First-principles data

G0W0@ωB97X-D3(BJ)//ωB97X-D3(BJ) predicts that gaseous IrF2Cl2 (name: dichlorodifluoroiridium) (remark: not checked against measurements) has a binding energy of occupied level 25 counted down from the HOMO, degenerate levels counted once of 26.2 eV, a binding energy of occupied level 26 counted down from the HOMO, degenerate levels counted once of 36.4 eV and a binding energy of occupied level 27 counted down from the HOMO, degenerate levels counted once of 37.2 eV.